Simulation summary

Task: estimate the RPBE//r²SCAN+rVV10 result for the reaction O-Si(nPr)Cl2* + H → O-SiCl2* + C3H8 (ligand's removal by a hydrogen atom; following O-H* + Si(nPr)Cl3 → O-Si(nPr)Cl2* + HCl; the grafted Si is bonded to one O of the surface) on α-cristobalite SiO2(101) with 4.9 single silanols per nm² (1.63 nm² cell) (remark: not checked against measurements).
Answer: precursor-state adsorption energy before reaction (negative = bound) 0.10 eV, ΔE_rxn from the separated reactants to the separated products -1.12 eV, pre-desorption reaction energy, from separated reactants to adsorbed products -0.85 eV and desorption energy of the gas-phase product -0.27 eV

Task: estimate the ωB97M-V//r²SCAN+rVV10 with a CCSD(T) cluster correction result for the etch step (*Ge)(*GeH)(*Si)SiH + H2O(g) → (*Ge)(*GeH)(*Si)Si(OH) + H2(g) (H2O replacing H) on Si₀.₅Ge₀.₅(100)(2×1) with one H per dimer atom (initial bond lengths at one Si site: Si–H 1.49 Å, Si–Si 2.36 Å, Si–Ge 2.40 and 2.45 Å, cell area 1.22 nm²) (remark: not checked against measurements; one random arrangement of the alloy).
Answer: adsorption energy of the unreacted molecule (negative = exothermic) -0.25 eV, ΔE_rxn (separated reactants → separated products) -0.54 eV, energy of the adsorbed product state with respect to the separated reactants -0.64 eV and desorption energy of the volatile product 0.10 eV

Q: What does RPBE//r²SCAN+rVV10 give for the etch step (*Ge)2(*SiF)SiF + HF(g) → (*Ge)(*SiF)SiF2 + *GeH (HF breaking the Si-Ge back bond; Ge in place of two of the site's Si neighbours) on fluorine-passivated Si(100)-2×1 surface with one fluorine atom on each dimer atom (1.18 nm² supercell) (remark: not checked against measurements)?
A: The adsorption energy of the pre-reaction complex (negative if exothermic) is 0.00 eV and the ΔE (separated reactants → product) is -0.15 eV.

Q: What does r²SCAN+rVV10 give for the reaction Ge-H* + SiH3(NiPr2) → Ge-SiH3* + HNiPr2 (ligand exchange on a hydrogen-ended surface) on H-passivated Ge(100)-(2×1), each dimer atom bonded to one H (surface cell area 1.28 nm²) (remark: not checked against measurements)?
A: The precursor-state adsorption energy before reaction (negative = bound) is -0.46 eV, the ΔE_rxn from the separated reactants to the separated products is -0.15 eV, the pre-desorption reaction energy, from separated reactants to adsorbed products is -0.40 eV and the desorption energy of the gas-phase product is 0.25 eV.